Computed values

AuIn₂Sn₂(001) surface (C2/m), slab thickness = 6.4 Å; GGA-PBE; nearest-neighbor distance averaged over all atoms 2.964 angstrom; distance between the top and bottom atomic planes of the slab 4.151 angstrom; shortest interatomic distance 2.953 angstrom
ordered Ga₀.₅Al₀.₅P (P4̄m2); DFT-LDA; harmonic mean of the directional hole effective masses 0.273 mₑ